Relaxed structures from a DFT study of P on Si's site at the C core of the Frank partial of vacancy type in SiC (P63mc)

They can include metastable forms and reference structures, such as a clean host or a free molecule. Learned potentials proposed many of the starting structures, and made any amorphous part.

The defect in the dipole's cell (C360PSi359, charge -1), relaxed in r2SCAN:
720
Lattice="15.9459 -19.0004 0.0069 16.0182 19.0004 0.1043 0 0 12.3107" pbc="T T T"
C 14.197 -6.485 0.045
Si 24.799 -8.035 0.066
C 19.482 -6.548 0.062
Si 15.985 -5.928 0.059
Si 21.239 -5.861 0.067
C 16.031 -4.059 0.088
C 21.253 -4.001 0.08
C 10.708 -3.699 0.062
Si 17.799 -3.435 0.089
Si 12.553 -3.34 0.092
C 17.868 -1.565 0.112
Si 16.135 -0.934 0.13
Si 21.352 -0.899 0.101
C 16.108 0.93 0.149
C 21.239 0.919 0.139
Si 19.527 1.544 0.131
C 8.991 2.808 0.114
C 14.288 3.41 0.143
C 19.488 3.419 0.114
Si 10.754 3.755 0.145
Si 21.258 3.967 0.104
Si 16.036 4.057 0.126
C 10.685 5.6 0.108
Si 7.113 5.743 0.062
C 21.278 5.842 0.091
C 16.009 5.93 0.106
Si 12.463 6.379 0.108
Si 17.776 6.567 0.098
C 7.129 7.647 0.062
C 12.468 8.253 0.091
C 17.768 8.462 0.083
Si 10.661 8.686 0.084
Si 15.994 9.078 0.085
C 10.664 10.563 0.068
C 12.69 -1.508 0.169
Si 10.985 -0.904 0.235
Si 14.385 1.552 0.18
C 10.996 0.906 0.287
P 9.257 1.031 0.359
Si 6.333 0.244 1.215
C 7.999 -3.318 1.403
Si 4.454 -2.307 1.424
C 4.494 -0.356 1.353
Si 0.785 0.324 1.448
C 16.785 -16.752 1.485
C 18.618 -14.2 1.524
C 13.239 -14.033 1.517
Si 15.031 -13.487 1.523
Si 20.402 -13.516 1.547
C 15.045 -11.567 1.546
C 9.733 -11.096 1.527
Si 13.287 -10.821 1.542
C 7.946 -8.387 1.506
Si 11.515 -8.147 1.541
C 6.166 -5.675 1.479
Si 7.97 -5.232 1.463
C 2.63 -2.901 1.456
C 6.344 2.285 1.475
Si 2.657 2.879 1.477
C 20.402 -11.59 1.572
Si 18.607 -10.994 1.561
C 18.6 -9.097 1.578
C 13.268 -8.926 1.556
C 23.926 -8.75 1.602
Si 16.831 -8.455 1.574
Si 22.12 -8.303 1.593
C 16.845 -6.567 1.596
C 22.119 -6.439 1.604
C 11.52 -6.261 1.555
Si 18.613 -5.934 1.603
Si 13.342 -5.833 1.586
Si 23.867 -5.703 1.605
C 18.646 -4.065 1.623
C 13.398 -3.981 1.626
C 23.844 -3.889 1.608
Si 15.187 -3.418 1.632
Si 20.4 -3.399 1.622
Si 9.815 -3.023 1.608
Si 25.488 -2.952 1.606
C 29.113 -2.933 1.596
C 20.485 -1.545 1.639
Si 24.218 -1.067 1.601
C 30.902 -0.305 1.577
C 25.291 0.466 1.565
Si 27.187 0.528 1.585
C 27.376 2.524 1.603
Si 29.185 3.026 1.603
Si 8.023 3.295 1.639
C 22.097 3.35 1.643
Si 23.885 3.783 1.611
C 8.033 5.198 1.605
C 23.936 5.643 1.615
C 18.64 5.93 1.638
Si 25.756 5.997 1.621
Si 9.778 6.098 1.641
Si 15.13 6.538 1.643
Si 20.422 6.496 1.629
C 9.798 7.977 1.624
Si 7.983 8.376 1.603
C 15.123 8.423 1.627
C 20.418 8.386 1.618
Si 23.995 8.716 1.618
Si 13.331 8.946 1.627
Si 18.659 9.072 1.62
C 13.319 10.843 1.611
C 18.643 10.975 1.607
Si 11.51 11.307 1.606
Si 22.203 11.409 1.604
Si 16.859 11.633 1.607
C 11.495 13.219 1.6
C 16.843 13.555 1.593
Si 13.215 14.095 1.597
Si 18.638 14.172 1.584
Si 14.97 16.757 1.58
C 15.274 -1.553 1.669
Si 13.554 -0.918 1.707
Si 18.733 -0.933 1.651
C 13.546 0.924 1.723
C 18.671 0.928 1.67
Si 22.193 1.481 1.688
Si 16.95 1.561 1.682
C 11.674 3.317 1.694
C 16.89 3.439 1.666
Si 13.415 3.993 1.68
Si 18.647 4.049 1.653
C 13.369 5.841 1.651
C 9.952 -1.181 1.803
Si 11.821 1.509 1.81
C 8.795 -0.091 2.042
C 7.301 -0.55 2.574
Si 7.182 -2.515 2.895
Si 3.559 0.307 2.929
C 14.047 -16.69 3.033
Si 15.87 -16.098 3.031
Si 8.848 -7.854 3.045
C 8.834 -5.949 3.02
Si 5.313 -4.951 3.012
C 5.349 -2.998 2.971
C 1.722 -0.324 2.973
C 3.585 2.238 3.006
Si 5.394 2.911 3.028
C 15.917 -14.171 3.057
Si 17.71 -13.554 3.067
Si 12.383 -13.297 3.06
C 17.719 -11.636 3.094
C 12.388 -11.378 3.077
Si 15.943 -10.968 3.09
Si 21.266 -10.885 3.119
Si 10.638 -10.572 3.068
C 15.937 -9.072 3.107
C 21.254 -9 3.127
C 10.602 -8.674 3.074
Si 14.179 -8.365 3.101
Si 19.475 -8.433 3.122
Si 24.799 -8.035 3.143
C 14.196 -6.485 3.123
C 19.482 -6.548 3.14
C 24.801 -6.169 3.144
Si 15.985 -5.928 3.137
Si 21.239 -5.861 3.144
Si 10.662 -5.575 3.095
Si 26.519 -5.251 3.145
C 10.71 -3.705 3.14
Si 22.993 -3.306 3.148
C 26.491 -3.328 3.144
Si 28.158 -2.322 3.135
C 23.15 -1.421 3.147
C 28.081 -0.27 3.125
Si 29.959 0.354 3.121
Si 24.454 1.261 3.093
C 24.711 3.101 3.144
Si 26.542 3.319 3.146
C 5.384 4.869 3.077
Si 7.117 5.741 3.137
C 7.13 7.646 3.136
C 10.664 10.563 3.146
C 21.305 10.844 3.145
C 15.975 10.982 3.148
Si 14.175 11.556 3.148
Si 19.54 11.583 3.143
C 14.148 13.495 3.137
C 19.53 13.507 3.125
Si 15.928 14.189 3.131
C 15.906 16.117 3.117
Si 17.726 16.751 3.099
C 16.03 -4.059 3.166
C 21.253 -4.001 3.157
Si 17.799 -3.435 3.166
Si 12.553 -3.34 3.171
C 17.868 -1.565 3.189
C 12.694 -1.513 3.247
Si 16.135 -0.934 3.208
Si 21.352 -0.899 3.179
C 16.106 0.93 3.223
C 21.238 0.919 3.217
Si 19.527 1.543 3.208
C 8.983 2.856 3.189
C 14.287 3.409 3.22
C 19.487 3.419 3.192
Si 10.731 3.75 3.224
Si 21.258 3.967 3.182
Si 16.034 4.056 3.204
C 26.608 5.253 3.159
C 10.687 5.603 3.186
C 21.278 5.842 3.169
C 16.009 5.93 3.184
Si 23.079 6.317 3.156
Si 12.461 6.379 3.187
Si 17.776 6.567 3.175
C 23.078 8.201 3.156
C 12.469 8.254 3.169
C 17.768 8.462 3.161
Si 10.661 8.686 3.162
Si 21.324 8.947 3.155
Si 15.994 9.078 3.163
Si 10.991 -0.876 3.317
Si 14.381 1.55 3.256
C 11.037 0.914 3.364
Si 9.224 1.025 3.478
Si 6.346 0.244 4.303
C 4.494 -0.354 4.429
Si 7.97 -5.228 4.541
C 7.999 -3.316 4.48
C 2.63 -2.901 4.533
Si 4.455 -2.305 4.502
Si 0.785 0.324 4.526
C 16.785 -16.752 4.563
C 18.619 -14.199 4.601
C 13.239 -14.033 4.595
Si 15.031 -13.487 4.601
Si 20.404 -13.516 4.625
C 15.046 -11.567 4.624
C 20.404 -11.59 4.65
C 9.733 -11.096 4.605
Si 18.608 -10.995 4.639
Si 13.287 -10.821 4.619
C 13.268 -8.926 4.634
C 7.946 -8.387 4.583
Si 11.515 -8.148 4.619
C 11.52 -6.262 4.634
C 6.166 -5.674 4.557
C 25.291 0.466 4.643
C 6.346 2.288 4.555
Si 2.658 2.88 4.555
C 18.6 -9.097 4.655
C 23.925 -8.75 4.679
Si 16.831 -8.455 4.652
Si 22.119 -8.303 4.671
C 16.845 -6.567 4.673
C 22.119 -6.439 4.682
Si 18.613 -5.934 4.681
Si 13.341 -5.832 4.665
Si 23.867 -5.703 4.683
C 18.646 -4.065 4.701
C 13.398 -3.982 4.705
C 23.844 -3.889 4.686
Si 15.186 -3.418 4.711
Si 20.4 -3.399 4.7
Si 9.817 -3.016 4.684
Si 25.488 -2.952 4.684
C 29.113 -2.933 4.674
C 15.275 -1.554 4.748
C 20.485 -1.545 4.717
Si 24.218 -1.067 4.678
Si 18.733 -0.933 4.729
C 30.902 -0.305 4.655
Si 27.187 0.527 4.663
C 18.67 0.928 4.747
C 27.376 2.524 4.681
Si 29.186 3.026 4.681
Si 8.031 3.309 4.705
C 22.097 3.35 4.721
C 16.889 3.439 4.743
Si 23.885 3.783 4.689
Si 18.646 4.049 4.73
C 8.029 5.214 4.689
C 23.936 5.643 4.693
C 13.37 5.841 4.728
C 18.64 5.929 4.715
Si 25.756 5.997 4.699
Si 9.777 6.1 4.718
Si 15.129 6.537 4.721
Si 20.422 6.495 4.707
C 9.799 7.98 4.702
Si 7.983 8.376 4.68
C 15.123 8.423 4.705
C 20.418 8.386 4.696
Si 23.995 8.716 4.695
Si 13.331 8.946 4.704
Si 18.659 9.072 4.697
C 13.319 10.843 4.689
C 18.643 10.975 4.684
Si 11.51 11.307 4.684
Si 22.203 11.41 4.682
Si 16.859 11.633 4.684
C 11.495 13.219 4.677
C 16.843 13.555 4.671
Si 13.215 14.095 4.675
Si 18.638 14.172 4.662
Si 14.97 16.757 4.657
Si 13.555 -0.916 4.785
C 13.559 0.926 4.809
Si 22.193 1.481 4.765
Si 16.949 1.561 4.759
C 11.674 3.32 4.77
Si 13.41 3.992 4.757
C 9.952 -1.183 4.875
Si 11.827 1.507 4.875
C 8.764 -0.075 5.109
C 7.287 -0.561 5.672
C 5.346 -3.002 6.049
Si 7.178 -2.514 5.974
Si 3.56 0.307 6.005
C 14.047 -16.69 6.111
Si 15.87 -16.098 6.109
C 15.917 -14.171 6.135
Si 17.711 -13.554 6.144
Si 12.383 -13.297 6.138
Si 10.638 -10.572 6.146
Si 8.848 -7.853 6.122
C 8.833 -5.948 6.098
Si 5.312 -4.951 6.089
C 1.722 -0.324 6.051
C 3.586 2.238 6.084
Si 5.396 2.911 6.105
C 17.72 -11.636 6.172
C 12.388 -11.378 6.155
Si 15.943 -10.968 6.167
Si 21.265 -10.883 6.197
C 15.937 -9.072 6.185
C 21.254 -8.998 6.205
C 10.602 -8.674 6.153
Si 14.179 -8.365 6.179
Si 19.475 -8.432 6.2
Si 24.799 -8.036 6.221
C 14.196 -6.485 6.201
C 19.482 -6.548 6.218
C 24.8 -6.169 6.221
Si 15.984 -5.928 6.215
Si 21.238 -5.861 6.222
Si 10.661 -5.574 6.173
Si 26.519 -5.251 6.223
C 16.03 -4.059 6.245
C 21.253 -4.001 6.235
C 10.708 -3.706 6.219
Si 17.798 -3.435 6.244
Si 12.55 -3.338 6.248
Si 22.993 -3.305 6.226
C 26.491 -3.328 6.221
Si 28.158 -2.322 6.213
C 23.15 -1.421 6.224
C 28.081 -0.27 6.202
Si 29.959 0.354 6.199
Si 24.453 1.262 6.171
C 24.711 3.101 6.221
Si 26.542 3.319 6.224
C 5.383 4.871 6.156
C 26.608 5.253 6.236
Si 7.115 5.748 6.216
C 21.278 5.841 6.247
Si 23.079 6.317 6.234
C 7.129 7.652 6.217
C 23.078 8.201 6.234
C 12.469 8.254 6.246
C 17.769 8.462 6.239
Si 10.662 8.686 6.239
Si 21.324 8.947 6.233
Si 15.994 9.078 6.24
C 10.664 10.564 6.224
C 21.305 10.844 6.222
C 15.975 10.981 6.226
Si 14.175 11.556 6.225
Si 19.539 11.582 6.22
C 14.148 13.495 6.214
C 19.529 13.506 6.203
Si 15.928 14.189 6.208
C 15.906 16.117 6.195
Si 17.725 16.751 6.176
C 17.869 -1.565 6.268
C 12.689 -1.511 6.325
Si 16.135 -0.934 6.286
Si 21.352 -0.899 6.257
C 16.111 0.93 6.304
C 21.237 0.919 6.295
Si 19.526 1.543 6.286
Si 14.386 1.551 6.335
C 8.985 2.862 6.265
C 14.288 3.41 6.298
C 19.487 3.419 6.269
Si 10.731 3.749 6.298
Si 21.258 3.967 6.259
Si 16.034 4.056 6.281
C 10.688 5.604 6.263
C 16.009 5.93 6.261
Si 12.46 6.379 6.263
Si 17.776 6.567 6.253
Si 10.982 -0.873 6.384
C 11.035 0.916 6.435
Si 9.218 1.023 6.539
Si 6.344 0.234 7.38
C 4.492 -0.356 7.508
C 16.785 -16.752 7.64
C 6.165 -5.675 7.635
Si 7.969 -5.228 7.618
C 7.996 -3.316 7.559
C 2.629 -2.902 7.611
Si 4.453 -2.308 7.578
Si 0.785 0.324 7.603
C 6.346 2.286 7.633
Si 2.658 2.879 7.632
C 18.619 -14.2 7.679
C 13.239 -14.033 7.673
Si 15.031 -13.487 7.678
Si 20.403 -13.516 7.702
C 15.045 -11.566 7.701
C 20.404 -11.589 7.728
C 9.733 -11.096 7.682
Si 18.608 -10.994 7.717
Si 13.287 -10.821 7.697
C 18.6 -9.097 7.733
C 13.267 -8.926 7.711
Si 16.831 -8.455 7.73
C 7.946 -8.387 7.661
Si 22.119 -8.303 7.749
Si 11.514 -8.147 7.697
C 11.519 -6.26 7.713
Si 13.341 -5.832 7.742
C 30.902 -0.305 7.733
C 25.291 0.466 7.72
Si 27.187 0.527 7.74
C 16.842 13.555 7.749
Si 18.637 14.171 7.739
Si 14.97 16.757 7.735
C 23.925 -8.75 7.758
C 16.845 -6.567 7.751
C 22.119 -6.439 7.759
Si 18.613 -5.934 7.759
Si 23.867 -5.703 7.76
C 18.646 -4.065 7.779
C 13.396 -3.981 7.784
C 23.844 -3.889 7.764
Si 15.185 -3.417 7.788
Si 20.4 -3.399 7.777
Si 9.814 -3.013 7.76
Si 25.488 -2.952 7.762
C 29.113 -2.933 7.751
C 15.273 -1.553 7.826
C 20.485 -1.545 7.795
Si 24.218 -1.067 7.756
Si 18.733 -0.933 7.807
C 18.67 0.928 7.826
Si 22.193 1.481 7.842
Si 16.949 1.561 7.838
C 27.376 2.524 7.758
Si 29.186 3.026 7.759
Si 8.03 3.311 7.773
C 11.675 3.321 7.848
C 22.097 3.35 7.798
C 16.889 3.439 7.821
Si 23.885 3.783 7.767
Si 13.411 3.993 7.833
Si 18.646 4.049 7.808
C 8.028 5.216 7.768
C 23.936 5.643 7.771
C 13.37 5.842 7.806
C 18.64 5.929 7.793
Si 25.756 5.997 7.777
Si 9.777 6.101 7.793
Si 15.129 6.538 7.798
Si 20.422 6.496 7.785
C 9.799 7.98 7.78
Si 7.983 8.375 7.76
C 15.123 8.423 7.782
C 20.418 8.386 7.774
Si 23.995 8.716 7.773
Si 13.331 8.946 7.782
Si 18.659 9.072 7.775
C 13.319 10.843 7.766
C 18.642 10.974 7.762
Si 11.51 11.307 7.762
Si 22.203 11.409 7.759
Si 16.859 11.632 7.762
C 11.495 13.219 7.755
Si 13.215 14.095 7.752
Si 13.552 -0.915 7.859
C 13.559 0.926 7.886
Si 11.828 1.509 7.941
C 9.946 -1.18 7.953
C 8.761 -0.074 8.196
C 7.28 -0.558 8.764
C 5.344 -3.004 9.127
Si 7.175 -2.514 9.052
C 1.722 -0.325 9.129
Si 3.559 0.305 9.081
C 14.047 -16.69 9.189
Si 15.87 -16.098 9.186
C 15.917 -14.171 9.213
Si 17.71 -13.554 9.222
Si 12.383 -13.297 9.215
C 17.719 -11.636 9.249
C 12.388 -11.378 9.232
Si 15.943 -10.967 9.245
Si 10.638 -10.572 9.224
C 10.602 -8.674 9.23
Si 8.848 -7.853 9.2
C 8.833 -5.947 9.176
Si 5.311 -4.952 9.166
Si 24.454 1.262 9.248
C 3.585 2.237 9.161
Si 5.394 2.911 9.178
C 5.383 4.87 9.234
Si 21.265 -10.885 9.276
C 15.937 -9.072 9.263
C 21.254 -9 9.282
Si 14.179 -8.364 9.256
Si 19.475 -8.433 9.278
Si 24.799 -8.035 9.299
C 14.197 -6.485 9.279
C 19.482 -6.548 9.295
C 24.801 -6.169 9.299
Si 15.985 -5.928 9.293
Si 21.239 -5.861 9.3
Si 10.66 -5.571 9.251
Si 26.519 -5.251 9.3
C 16.03 -4.059 9.322
C 21.253 -4.001 9.313
C 10.705 -3.699 9.299
Si 17.798 -3.435 9.322
Si 12.55 -3.336 9.326
Si 22.993 -3.306 9.303
C 26.491 -3.328 9.299
Si 28.158 -2.322 9.29
C 17.868 -1.565 9.345
C 23.151 -1.421 9.302
Si 21.352 -0.899 9.334
C 28.081 -0.27 9.28
Si 29.959 0.354 9.277
C 8.986 2.869 9.339
C 24.711 3.101 9.299
Si 26.542 3.319 9.302
C 19.487 3.419 9.347
Si 21.258 3.967 9.337
C 26.608 5.253 9.314
C 10.688 5.605 9.341
Si 7.116 5.742 9.296
C 21.278 5.842 9.324
C 16.009 5.93 9.339
Si 23.079 6.317 9.312
Si 12.461 6.38 9.34
Si 17.776 6.567 9.331
C 7.13 7.646 9.298
C 23.078 8.201 9.311
C 12.469 8.254 9.324
C 17.768 8.462 9.316
Si 10.661 8.686 9.317
Si 21.324 8.947 9.311
Si 15.994 9.078 9.318
C 10.663 10.563 9.302
C 21.305 10.844 9.3
C 15.974 10.981 9.304
Si 14.175 11.556 9.303
Si 19.539 11.582 9.298
C 14.148 13.495 9.292
C 19.529 13.505 9.281
Si 15.927 14.189 9.286
C 15.906 16.117 9.273
Si 17.725 16.75 9.254
C 12.686 -1.509 9.403
Si 16.135 -0.934 9.363
C 16.107 0.93 9.384
C 21.239 0.919 9.373
Si 19.527 1.543 9.364
Si 14.382 1.551 9.412
C 14.287 3.41 9.376
Si 10.733 3.754 9.372
Si 16.034 4.056 9.359
Si 10.98 -0.871 9.456
C 11.038 0.918 9.508
Si 9.229 1.042 9.595
Si 6.336 0.237 10.454
C 7.995 -3.314 10.639
C 4.492 -0.358 10.586
C 16.785 -16.752 10.718
C 7.946 -8.387 10.739
C 6.165 -5.674 10.712
Si 7.969 -5.228 10.697
C 2.629 -2.902 10.689
Si 4.452 -2.309 10.656
Si 0.785 0.324 10.681
C 6.342 2.284 10.709
Si 2.658 2.879 10.709
C 18.618 -14.2 10.757
C 13.239 -14.033 10.75
Si 15.031 -13.487 10.756
Si 20.402 -13.516 10.78
C 15.045 -11.566 10.779
C 20.402 -11.59 10.806
C 9.733 -11.096 10.76
Si 18.607 -10.994 10.794
Si 13.287 -10.821 10.775
C 18.6 -9.097 10.811
C 13.267 -8.926 10.789
C 23.926 -8.751 10.835
Si 16.831 -8.455 10.807
Si 22.12 -8.303 10.826
Si 11.514 -8.147 10.774
C 16.845 -6.567 10.829
C 22.119 -6.439 10.837
C 11.52 -6.26 10.789
Si 18.613 -5.934 10.836
Si 13.341 -5.832 10.819
Si 23.867 -5.703 10.838
C 23.844 -3.889 10.841
Si 9.809 -3.01 10.84
Si 25.488 -2.952 10.839
C 29.113 -2.933 10.829
Si 24.218 -1.067 10.834
C 30.902 -0.305 10.811
C 25.291 0.466 10.798
Si 27.187 0.527 10.818
C 27.376 2.524 10.836
Si 29.185 3.026 10.836
Si 8.019 3.294 10.841
Si 23.885 3.783 10.844
C 23.936 5.643 10.848
Si 7.983 8.376 10.838
C 13.319 10.843 10.844
C 18.642 10.974 10.84
Si 11.51 11.307 10.839
Si 22.203 11.409 10.837
Si 16.859 11.632 10.84
C 11.495 13.219 10.833
C 16.842 13.555 10.826
Si 13.215 14.095 10.83
Si 18.637 14.171 10.817
Si 14.97 16.757 10.812
C 18.646 -4.065 10.856
C 13.397 -3.98 10.86
Si 15.186 -3.418 10.865
Si 20.4 -3.399 10.855
C 15.273 -1.553 10.904
C 20.485 -1.545 10.872
Si 13.553 -0.918 10.934
Si 18.733 -0.932 10.884
C 18.671 0.928 10.903
Si 22.193 1.481 10.92
Si 16.951 1.561 10.916
C 11.674 3.318 10.927
C 22.097 3.35 10.876
C 16.89 3.439 10.899
Si 13.415 3.993 10.911
Si 18.647 4.049 10.886
C 8.032 5.199 10.855
C 13.369 5.841 10.883
C 18.64 5.93 10.871
Si 25.756 5.997 10.854
Si 9.778 6.098 10.871
Si 15.13 6.538 10.876
Si 20.422 6.496 10.862
C 9.798 7.977 10.859
C 15.123 8.423 10.86
C 20.418 8.386 10.851
Si 23.995 8.716 10.851
Si 13.331 8.946 10.859
Si 18.659 9.072 10.853
C 9.942 -1.163 11.041
C 13.55 0.924 10.971
Si 11.825 1.509 11.008
C 8.762 -0.048 11.298
C 7.282 -0.542 11.844
Si 7.178 -2.513 12.134
Si 5.312 -4.952 12.244
C 5.347 -3 12.205
C 1.722 -0.324 12.206
Si 3.558 0.306 12.16
C 3.585 2.238 12.239
C 14.047 -16.69 12.266
Si 15.869 -16.098 12.264
C 15.917 -14.171 12.29
Si 17.71 -13.554 12.3
Si 12.383 -13.297 12.293
C 17.719 -11.636 12.327
C 12.388 -11.378 12.31
Si 15.943 -10.968 12.322
Si 10.638 -10.572 12.301
C 15.937 -9.072 12.34
C 10.602 -8.674 12.307
Si 14.179 -8.365 12.334
Si 8.848 -7.854 12.277
C 8.834 -5.948 12.253
Si 10.662 -5.573 12.327
Si 24.454 1.262 12.326
Si 5.393 2.913 12.258
C 5.381 4.87 12.311
Si 17.725 16.75 12.332
Si 21.265 -10.885 12.353
C 21.254 -9 12.36
Si 19.475 -8.433 12.355
C 24.801 -6.169 12.377
Si 26.519 -5.251 12.378
Si 22.993 -3.306 12.381
C 26.491 -3.328 12.377
Si 28.158 -2.322 12.368
C 23.15 -1.421 12.38
C 28.081 -0.27 12.358
Si 29.959 0.354 12.354
C 24.712 3.101 12.377
Si 26.542 3.319 12.379
C 26.608 5.253 12.392
Si 23.079 6.317 12.39
C 23.078 8.201 12.389
Si 21.324 8.947 12.388
C 21.305 10.844 12.378
C 15.975 10.981 12.382
Si 14.175 11.556 12.381
Si 19.54 11.582 12.376
C 14.148 13.495 12.37
C 19.53 13.507 12.359
Si 15.928 14.189 12.364
C 15.906 16.117 12.351
